Simulation summary

Ta7Se2S (Cm)
functional: r2SCAN
net moment: 0.0 μB per atom

Ag₁₆Cd₇PdSi₈Se₂₄S₈ (Cm)
functional: HSEsol
net moment: 0.0 μB per atom

ZnSnN₂ (Pmc2₁)
functional: r2SCAN
net moment: 0.0 μB per atom

cristobalite-type BPO₄ (I4̄)
functional: r²SCAN+rVV10
net moment: 0.0 μB per atom

Sr₂SiAs₂TeO₁₂ (C2/m)
functional: HSE06
net moment: 0.0 μB per atom

Ag₇Ga₈MoTe₄S₁₂ (P1)
functional: r²SCANh
net moment: 0.0 μB per atom

Na2Ba2HgPo2Te (R-3m)
functional: r²SCAN+rVV10
net moment: 0.0 μB per atom

Co3Pt (P2/m)
functional: r2SCAN
net moment: 1.5 μB per atom

Al3UMo4O20 (P-1)
functional: r2SCAN
remark: the magnetic order is undecided
net moment: 0.0 μB per atom

polar orthorhombic ZrO₂
functional: r2SCAN
net moment: 0.0 μB per atom

RaB₂O₄ (R3c)
functional: r²SCAN+rVV10
net moment: 0.0 μB per atom

Ti₁₀Si₃B₁₇ (Cmcm)
functional: PBEsol
net moment: 0.0 μB per atom

AuZn16Ge8Si8As31 (P1)
functional: HSE06
net moment: 0.0 μB per atom

Gd15CuSi8O40 (P1)
functional: r2SCAN
remark: the magnetic order is undecided
net moment: 0.3 μB per atom

TiSi4O10 (I-4)
functional: HSE06
net moment: 0.0 μB per atom

BeB₂O₄ (P1)
functional: r2SCAN
net moment: 0.0 μB per atom

Pd₂ZnPb₂ (Cmce)
functional: r²SCAN+rVV10
net moment: 0.0 μB per atom

Co₂As₂O₇ (P2₁/c)
functional: r2SCAN
net moment: 0.0 μB per atom

Ti₃Sn₈TaO₁₆ (C222)
functional: r²SCAN+U
net moment: 0.0 μB per atom

Zn₂BeTe₃ (Cc)
functional: r²SCAN+rVV10
net moment: 0.0 μB per atom

Zr₄V₂W₃Re₃ (R3̄m)
functional: r2SCAN
net moment: 0.0 μB per atom

Be₂NiMnAl₂O₈ (P2₁/c)
functional: r²SCAN+U
remark: the magnetic order is undecided
net moment: 0.1 μB per atom

Pd₂GaGe (P2₁/m)
functional: r2SCAN
net moment: 0.0 μB per atom

Y₆Pt₇Ag (R3̄)
functional: MS2
net moment: 0.0 μB per atom

Ca8Gd15CuO32 (C2/m)
functional: r2SCAN
remark: the magnetic order is undecided
net moment: 0.1 μB per atom

KW2O6 (Cmmm)
functional: r2SCAN
net moment: 0.0 μB per atom

orthorhombic SrHfO₃ (Pnma)
functional: HSE06
net moment: 0.0 μB per atom

Sr₃PbO₄ (R3m)
functional: HSEsol
net moment: 0.0 μB per atom

LaMg₂TaO₆ (Pc)
functional: r2SCAN
net moment: 0.0 μB per atom

SrCaAgIO₆ (P2₁)
functional: HSE06
net moment: 0.0 μB per atom

RbSi₁₁P₃ (P2/m)
functional: r²SCAN+rVV10
net moment: 0.0 μB per atom

VRh₆Zn₅ (Cmmm)
functional: r2SCAN
net moment: 0.0 μB per atom